Calculated properties

[r2SCAN] tetragonal RbBa4Nb13O22 [I4mm, no. 107]: magnetic moment per atom = 0.0 Bohr magnetons per atom
[r2SCAN+rVV10] triclinic MgIn10SnTe12Se6 [P1, no. 1]: magnetic moment per atom = 0.0 Bohr magnetons per atom
[r2SCAN] tetragonal K3PtO4 [P4/mmm, no. 123], (111) face: surface energy σ = 0.3 J m-2
[r2SCAN] trigonal Ta2V4O9 [P-3c1, no. 165], (10-12) face: surface energy σ = 1.6 J m-2
[r2SCAN] monoclinic B3CN3 [Cc, no. 9]: mass per unit volume = 2.20 g/cc, energy above the lowest-energy combination of other phases = 39 meV atom⁻¹, E_coh = 6.94 eV/atom
[r2SCAN] monoclinic Gd3Be4ScAl4O16 [Pm, no. 6], interstitial H atom: Eb of one added H atom = -2.58 eV, excess volume of the cell with one added H atom over the pristine cell = 1.8 Å3, net spin moment change of the simulation cell after inserting one hydrogen atom = -1 μ_B
[HSE06] LaZnPO [P4/nmm]: computed direct gap Eg^dir = 1.41 eV, computed Eg^SOC = 1.37 eV [expt.: band gap = 1.5 eV (approximate)]
[r2SCAN+rVV10] HfCoP [Pnma], (210) surface, no spin: surface energy σ = 2.3 J m-2
[r2SCAN] tetragonal AcNb4C4 [I4/m, no. 87]: E_form = -0.5 eV/atom
[r2SCAN+rVV10] Lu2CdSe4 [Fd-3m]: mass per unit volume = 6.80 g/cc, energy above the lowest-energy combination of other phases = -5 meV atom⁻¹, E_coh = 4.75 eV/atom [expt.: density = 6.7 g/cm³ (spinel)]
[r2SCAN] orthorhombic Na4Zn3Se5 [Pnma, no. 62], (011) face: surface energy σ = 0.4 J m-2
[r2SCAN] orthorhombic ThRu2Ga2 [Fddd, no. 70], (101) face: work function Φ = 3.9 eV
[r2SCAN] trigonal Ni9Si2As [P-3m1, no. 164], (0001) face, slab: large: r2SCAN-calculated hydrogen adsorption energy ΔE_H = -1.05 eV, r2SCAN Ead(OH) = -0.43 eV, r2SCAN adsorption energy of H relative to that of OH = -0.62 eV
[r2SCAN] L10 MnGa [P4/mmm, no. 123]: site magnetic moment (max.) = 3.44 μ_B, saturation magnetization = 0.00 T, unsigned degree of spin polarisation at EF = 0.00 %, FM stabilisation energy against the most favourable competing order = -73 meV per magnetic atom [expt.: MnGa (L1_0, P4/mmm): saturation magnetisation = 0.78 T]
[HSE06] monoclinic Ag16In15CmSe16S16 [P2, no. 3]: computed energy gap = 1.3 eV
[HSE06] rhombohedral sodium metaniobate [R3c, no. 161]: computed energy gap = 4.3 eV [expt.: NaNbO3 (Pbcm): band gap = 3.4 eV (photoconductivity)]
[r2SCAN] orthorhombic Mn2Fe3Si3 [Cmcm, no. 63]: K0 = 164 GPa
[r2SCAN] Ca3N2 [C2/m]: mass per unit volume = 2.88 g/cc, energy above the lowest-energy combination of other phases = 39 meV atom⁻¹, E_coh = 4.09 eV/atom [expt.: Ca3N2 (Ia-3): density = 2.62 g/cm³]
[r2SCAN] orthorhombic ScPtGa [Pnma, no. 62], (210) face: r2SCAN-calculated energy of nondissociative adsorption of CH4 = -0.26 eV
[r2SCAN] Sn2IrO6 [Cmmm] (remark: the magnetic order is undecided): magnetic moment per atom = 0.0 Bohr magnetons per atom
[r2SCAN] orthorhombic Sc2Nb5Ga3Al20 [Cmmm, no. 65]: E_form = -0.4 eV/atom
[r2SCAN+rVV10] rhombohedral BaLa3SbTe3 [R3m, no. 160]: mean atomic volume = 36 Å³ per atom
[optB86b-vdW] triclinic Sb18IF53 [P1, no. 1]: mass per unit volume = 4.55 g/cc, energy above the lowest-energy combination of other phases = 17 meV atom⁻¹
[r2SCAN+rVV10] Fe2SnSe5 [P21/c]: E_form = -0.3 eV/atom
[r2SCAN+rVV10] monoclinic CsPt2GaSe6 [P2/m, no. 10]: K0 = 24 GPa
[r2SCAN] tetragonal LiBaAgSnS4 [I-4, no. 82]: mean atomic volume = 24 Å³ per atom
[r2SCAN] monoclinic Li2ScSiN3 [C2/m, no. 12], no spin: mass per unit volume = 3.02 g/cc, E_coh = 4.97 eV/atom
[r2SCAN] trigonal TlSi24As8 [P-3m1, no. 164]: modulus of rigidity = 19 GPa, E = 49 GPa
[r2SCAN+rVV10] tetragonal La32CTe23 [I-4, no. 82], (001) face: surface energy σ = 0.9 J m-2
[r2SCAN] orthorhombic MnFe5Al6 [Cmmm, no. 65]: square root of the Fermi-surface average of v_F² = 3.40 10⁵ m/s, plasma frequency ωp along a = 3.01 eV, Drude plasma frequency for E ∥ b = 2.64 eV, unscreened plasma frequency along c = 2.83 eV
[r2SCAN+rVV10] tetragonal CsNi4CuSnS2 [P4/mmm, no. 123]: mean atomic volume = 17 Å³ per atom
[r2SCAN] CsSc8Te10 [Pmm2]: mean atomic volume = 31 Å³ per atom